Calculated properties

compound, space group, method, formation enthalpy [eV per atom]
Pd8TeS, "P-4, No. 81", rSCAN, -0.20